DFT results

Q: What does vdW-DF-cx give for MgZnSe2 [P3m1] (+1.6% biaxial strain in the (0001) plane)?
A: The volume per atom is 25.6 Å³/atom.

Q: What does PBEsol give for HfZr₃ intermetallic [No. 194] (-1.6% biaxial strain in the (0001) plane)?
A: The density of electronic states g(E) within roughly 0.2 eV on either side of the Fermi level is 0.962 states/eV per atom and the mean biaxial stress (tension positive) is -2.844 GPa.